Computed values

Q: What does DFT-LDA give for GeSc2S4 [Cccm] (remark: doubtful: it includes the strain energy of another functional's geometry)?
A: The ΔE relative to the I-4m2 configuration is 10.85 meV per atom.